{"formula": "chalcopyrite AgInS2", "sg": "I-42d", "case": "Zn substituting for In, 1 in 8", "xc": "r²SCAN", "a-axis lattice constant [angstrom]": 5.874, "lattice parameter c [angstrom]": 11.19, "mean dopant-site bond length (CN = 4) [angstrom]": 2.335, "volumetric strain based on volume per atom [%]": -1.988}
{"formula": "SrCa3Pt2Pd", "sg": "R3m", "xc": "PET-OMat-S (machine-learned potential)", "transverse elastic wave velocity in the polycrystal [km s⁻¹]": 1.753, "θ_D from elastic constants [K]": 198.2}
{"formula": "Sb3Se4", "case": "V(Se)^0 (6-fold site) in a sheet, 28 atoms/cell", "xc": "GGA-PBEsol", "remark": "doubtful: the average over energy may be far from the value at the Fermi level itself, and can even change the other way", "electronic density of states near the Fermi level (within about 0.4 eV) [states/eV per atom]": 0.262}
{"formula": "PdAu2Sn4(010)", "sg": "C2/m, No. 12", "case": "film thickness 6.3 Å", "xc": "vdW-DF3-opt2", "remark": "doubtful: it includes the strain energy of another functional's geometry", "surface energy per unit area [J m-2]": 0.9}
{"formula": "Ba4Ag2Ga", "sg": "R-3m, No. 166", "case": "V(Ga)^0, 28 atoms/cell", "xc": "rev-vdW-DF2", "electronic density of states near the Fermi level (within about 0.4 eV) [states/eV per atom]": 0.860}
{"formula": "RbCaSb", "sg": "P4/nmm", "case": "(100) surface, 16.0 Å film", "xc": "HSE", "theoretical E_g [eV]": 1.6}
{"formula": "NaLaTi2O6", "sg": "R3, No. 146", "case": "V(Ti)^0 (site 2 of 2), 40 atoms/cell", "xc": "r²SCAN", "M_tot per cell [Bohr magnetons]": 4, "max. atomic spin moment m_s [Bohr magnetons]": 0.798}
{"formula": "ScRh4Ga3", "sg": "Pmmm, No. 47", "case": "C(i)^0, relative to the pure elements, supercell of 32 atoms", "xc": "r²SCAN-L", "remark": "doubtful: it includes the strain energy of another functional's geometry", "E_form [eV]": 3.5}
{"formula": "ZnGa5O8", "sg": "I-4m2, No. 119", "case": "V(Ga)^0 (6-fold site), relative to the pure elements, supercell of 28 atoms", "xc": "r²SCAN", "E_form [eV]": 1.8}
{"formula": "Zr4Co", "sg": "Ibam, No. 72", "xc": "r²SCAN", "formation enthalpy [eV/atom]": -0.1}
{"formula": "KIrS2", "sg": "R3m, No. 160", "xc": "GGA-PBEsol", "minimum optical phonon frequency ω_min at the Γ point (imaginary modes negative) [cm-1]": 104.7}
{"formula": "Ge6S3SeTe2", "sg": "Pm", "case": "neutral Se vacancy, 48-atom cell", "xc": "LDA", "theoretical gap between the highest occupied and lowest unoccupied levels [eV]": 0.107}
{"formula": "Au2SeCl2", "sg": "P-1", "xc": "r²SCAN+D3(BJ)", "volume per atom [Å³ per atom]": 23}
{"formula": "BaTl2Cr2O8", "sg": "R-3m, No. 166", "case": "Tl(Cr)^0, relative to the pure elements, supercell of 26 atoms", "xc": "r²SCAN", "remark": "doubtful", "E_form [eV]": 11.2}
{"formula": "Y2Cr2CSi2(100)", "sg": "C2/m, No. 12", "case": "film thickness 8.5 Å", "xc": "HSE", "theoretical E_g [eV]": 0.0}
{"formula": "B4P3N", "sg": "Imm2, No. 44", "xc": "M06-SX", "electron effective mass [m_0]": 0.35}
{"formula": "MoSi2-type OsAl2(001)", "case": "film thickness 12.4 Å", "xc": "PET-MAD-S 1.6+D3(BJ) (machine-learned potential)", "surface energy per unit area [J m-2]": 2.3}
{"formula": "Ru3IrCu2Al6", "sg": "P4/mmm, No. 123", "case": "O(i)^0, 48 atoms/cell", "xc": "r²SCAN", "largest displacement magnitude among host-lattice atoms [angstrom]": 0.286}
{"formula": "ZrV4W", "sg": "F-43m, No. 216", "xc": "HSE03", "electronic density of states near the Fermi level (within about 0.4 eV) [states/eV per atom]": 1.056}
{"formula": "Ni2AuSn2Sb2", "sg": "R-3m", "case": "(10-11) surface, 11.0 Å film", "xc": "r²SCAN", "electronic density of states near the Fermi level (within about 0.2 eV) [states/eV per atom]": 0.504}
{"formula": "Hf2Zn2Ga(100)", "sg": "P4/mbm, No. 127", "case": "film thickness 9.6 Å", "xc": "r²SCAN", "workfunction [eV]": 3.7}
{"formula": "delta-Sb2Te", "xc": "GGA-PBEsol", "electronic density of states near the Fermi level (within about 0.4 eV) [states/eV per atom]": 0.161}
{"formula": "Ta2WV3C6", "sg": "C2/m, No. 12", "case": "v(V)^0 (site 1 of 2), 24 atoms/cell", "xc": "r²SCAN", "electronic density of states near the Fermi level (within about 0.4 eV) [states/eV per atom]": 0.425}
{"formula": "Pt9ZnIn2", "sg": "P4/mmm", "case": "Cd substituting for In, 1 in 4", "xc": "HSE", "electronic density of states near the Fermi level (within about 0.4 eV) [states/eV per atom]": 0.587}
{"formula": "Ga5Ge(100)", "sg": "Cmmm, No. 65", "case": "film thickness 11.7 Å", "xc": "r²SCAN", "mean nearest-neighbor separation [angstrom]": 2.746, "film thickness (nucleus to nucleus) [angstrom]": 9.738, "shortest interatomic contact [angstrom]": 2.723}
{"formula": "Y6GaAs2(10-10)", "sg": "P-62m, No. 189", "case": "film thickness 20.3 Å", "xc": "GGA-PBEsol", "surface energy per unit area [J m-2]": 0.8}
{"formula": "Hf4Zr2GaBi2", "sg": "Amm2, No. 38", "xc": "r²SCAN", "electronic density of states near the Fermi level (within about 0.4 eV) [states/eV per atom]": 0.376, "Voigt–Reuss–Hill shear modulus [GPa]": 58.44, "Hill-averaged Young's modulus [GPa]": 149.6, "mixing energy relative to Hf6GaBi2 and Zr6GaBi2 in the P-62m structure [meV/atom]": -31.22, "Poisson's ratio from the Hill-averaged bulk and shear moduli": 0.280, "v_L (polycrystal) [km s⁻¹]": 4.077}
{"formula": "Mn2V3O8", "sg": "C2/m, No. 12", "case": "Mn(V)^0 (site 1 of 2), 26 atoms/cell", "xc": "r²SCAN", "spin polarization near E_F [%]": 98.70, "M_tot per cell [Bohr magnetons]": 28, "max. atomic spin moment m_s [Bohr magnetons]": 4.242}
{"formula": "HfSeTe", "sg": "P3m1", "case": "Bi substituting for Se (site 1 of 4), 1 in 16", "xc": "r²SCAN+D3(BJ)", "electronic density of states near the Fermi level (within about 0.4 eV) [states/eV per atom]": 0.198}
{"formula": "Sc2Se2Te", "sg": "Immm, No. 71", "case": "Bi(Te), 1 of 9 replaced", "xc": "HSE", "a-axis lattice constant [angstrom]": 3.979, "b-axis length [angstrom]": 5.364, "lattice parameter c [angstrom]": 12.67, "mean dopant-site bond length (CN = 4) [angstrom]": 2.980, "volumetric strain based on volume per atom [%]": 0.151}
{"formula": "NbW2MoTe8", "sg": "Pmm2", "case": "Sb substituting for Te (next to 1 Nb and 2 W), 1 in 16", "xc": "LDA", "ΔE_sub [eV]": 1.1}
{"formula": "Sc6As2PSb3", "sg": "C2/m, No. 12", "xc": "WC", "electronic density of states near the Fermi level (within about 0.4 eV) [states/eV per atom]": 0.238}